Simulation summary

Pb2ZnBr5Cl in Cm by SCAN+rVV10 (remark: doubtful: it includes the strain energy of another functional's geometry) -> energy of formation -1.1 eV/atom